Simulation summary

| Formula | Case | Functional | Remark | Result |
|---|---|---|---|---|
| C–SiI bond scission in cyclo[CH(SiI)CHCHCHCH]* giving (Cp)* + SiI* on Mo/Si-terminated tetragonal MoSi2(110) | - | RPBE//rev-vdW-DF2 | the saddle has no imaginary mode on a rigid slab; the barrier may be too low, as DFT didn't follow the whole path; a much lower path may exist | E_TS − E_IS, with the adsorbed reactant as initial state 0.76 eV |
| amorphous indium gallium zinc oxide with an atomic ratio of In:Ga:Zn = 4:1:1 | O atom (neighbours In at 2.11 Å (which has 4 O), In at 2.11 Å (5 O), In at 2.24 Å (5 O); 2.19 Å from the defect) at an O vacancy with one H 3.5 Å away (charge 0; as H on metal; the missing O was bonded to 2 In, 1 Ga and 1 Zn; the metals nearest to the vacant site are Zn at 1.9 Å, In at 1.9 Å, Zn at 2.7 Å, In at 2.7 Å and In at 3.5 Å) | LAK on r2SCAN geometries | not checked against measurements; a learned potential made the glass; it may ionize in a larger cell; this form is never the stable one in HSE06 | ¹⁷O a_iso -60.0 MHz; principal ¹⁷O hyperfine coupling constant of smallest magnitude -42.8 MHz; intermediate-magnitude principal component of the oxygen-17 hyperfine interaction -43.4 MHz; principal ¹⁷O hyperfine coupling constant of largest magnitude -93.9 MHz |
| clean (001) face of HfO2 in the monoclinic phase | surface Hf atom (bonded to 6 O, and to O of the adsorbate; 1.1 Å below the adsorbate-free surface's top heavy atom) beside reacted HCOOH (split into CHO2 (on Hf) and H (on O)), surface concentration Γ = 0.95 nm⁻² | r2SCAN ΔSCF on r2SCAN+rVV10 geometries | its lab check passed, but had no case like this; the surface is metastable, as it has a lower form; its calibration, in a metal, may not carry over; other products may be lower; less sure for a transition metal in a compound | BE(Hf 4f7/2) relative to E_vac of the surface prior to adsorption (single-line experimental calibration) 22.43 eV |
| pristine α-Al2O3(1-102) | C atom (in C5H7O2; bonded to O and 2 C; one of 2 alike) of reacted acetylacetone (enol) (split into C5H7O2 (on Al) and H (on O)), surface concentration Γ = 0.82 nm⁻² | r2SCAN ΔSCF on r2SCAN+rVV10 geometries | not checked against measurements; other products may be lower; less sure, as electrons probably drifted into a level that the hole pulls down | carbon 1s core-level binding-energy shift relative to C bonded to O and 2 C in gaseous Hacac, C-O 1.25 Å, C-C 1.43 to 1.50 Å -0.57 eV; final-state (screening) part of the C 1s shift (relative to C bonded to O and 2 C in gaseous Hacac, C-O 1.25 Å, C-C 1.43 to 1.50 Å) -1.16 eV |
| amorphous indium gallium zinc oxide with an atomic ratio of In:Ga:Zn = 1:3:2 | O atom (bonded to 2 In and 2 Ga; 2.97 Å from the defect) (the lower in coupling of 2 such) at interstitial H (charge -1; as a hydroxyl; nearest metals Zn at 2.7 Å, Ga at 2.7 Å, Ga at 2.9 Å, In at 2.9 Å and Ga at 3.2 Å) | r2SCAN | such values missed their lab check; a learned potential made the glass; metals trap two of the electrons, and in HSE06 such forms are almost never as stable as charge +1 | ¹⁷O quadrupolar coupling constant C_Q -1.25 MHz; quadrupole asymmetry parameter η 0.74 |
| isolated Co adatom on two pseudomorphic Ni layers grown on Co(0001) | - | r2SCAN+rVV10 | not checked against measurements; the added element's arrangement is assumed | hopping barrier along the easiest diffusion direction 0.073 eV |
| amorphous indium gallium zinc oxide with an atomic ratio of In:Ga:Zn = 5:1:6 | O atom (bonded to 2 In and 2 Zn; 2.91 Å from the defect) at an O vacancy holding one H (charge +1; as H on metal; the missing O was bonded to 4 Zn; nearest metals Zn at 1.9 Å, Zn at 1.9 Å, Zn at 1.9 Å, Zn at 2.2 Å and Ga at 3.4 Å) | HSE06 on r2SCAN geometries | such values missed their lab check; a learned potential made the glass | ¹⁷O quadrupolar coupling constant C_Q -2.03 MHz |
| CH2C(O)CHC(O)O/Pt(111) | - | rev-vdW-DF2 | this method missed its lab check | E_form (ref. CH4(g), H2O(g), H2(g)) 5.65 eV |